TmNi2Al3 (P6/mmm): calculated and measured properties

Lattice constant c
- calculated, DFT (PBE): 4.055 Å
- measured: 4.037 Å (HoNi2.6Ga2.4 type)

Lattice constant a
- calculated, DFT (PBE): 8.955 Å
- measured: 9 Å (HoNi2.6Ga2.4 type)